Computed values

When an O dangling bond (backed by three Hf) with added H near the interface of amorphous HfO2 on monolayer MoS2 (2.0 Å into the amorphous HfO2 from interface 1) is calculated with r²SCAN+rVV10 (remark: one site in one model; shallow levels aren't counted; a lower structure may be missing), the charge state of lowest formation energy for EF from Ev to Ec of monolayer MoS2 is 0.00 e.
We ran HISS on an O dangling bond (backed by one Si) near the interface of amorphous SiO2 on monolayer MoS2 (1.5 Å into the amorphous SiO2 from interface 1) (remark: one site in one model; shallow levels aren't counted; a metastable neutral radical may be missing) and found that its charge state of lowest formation energy for EF from Ev to Ec of monolayer MoS2 is -1 e.